Computed values

compound & symmetry & method & width of hyperbolic range [eV] & mean interband ε2 from 800 to 2500 nm \\
\hline
YCu5Ga2 & Immm & DFT-r2SCAN & 0.00 & 46 \\
Au$_3$GaSn & P2$_1$/m, #11 & DFT-r2SCAN & 0.00 & 50 \\